DFT results

Crystal; Symmetry; System; Theory; Remark; Result
orthorhombic rubidium potassium gold bromide RbKAuBr4; #47; -; vdW-DF3-opt1; -; enthalpy of formation -1.32 eV per atom
trigonal titanium tin sulfide Ti2Sn3S10; #164; neutral titanium antisite on the tin site (Ti_Sn) (site 2 of 2), periodic cell with 45 atoms; HSE06+D3(BJ); -; "theoretical widest gap in the density of states around EF 0.727 eV; theoretical energy gap between occupied and unoccupied states 0.727 eV"
monoclinic titanium cobalt selenide TiCo2Se3; #11; 2D form, 2-layer stack; GAM; -; "mean density of states in a window of roughly ±0.2 eV centred on EF 0.721 states/eV per atom; near-EF spin polarization -81.64 %; maximum local spin moment 1.761 Bohr magnetons"
hexagonal Hf5Ge3N; #193; -; HSE12; -; mean density of states in a window of roughly ±0.4 eV centred on EF 0.269 states/eV per atom
Ta3Nb2Fe; Cmmm; -; r²SCAN; -; "lattice parameter a 4.548 angstrom; lattice parameter b 13.68 angstrom; unit-cell edge length c 3.256 angstrom"
thortveitite-type Y2Si2O7; -; tin-on-silicon substitution (Sn_Si), substitution level 1/6; PET-OMat-S (machine-learned potential); -; energy of substitution 4.94 eV
C40 TaSi2; #181; antimony-on-tantalum substitution (Sb_Ta), Sb doping level: 16.7%; LDA; -; mean density of states in a window of roughly ±0.4 eV centred on EF 0.272 states/eV per atom
hexagonal cobalt antimonide Co17Sb; #187; large pair separation; AM05; doubtful; net magnetic moment of the simulation cell (spin only) 51.4 Bohr magnetons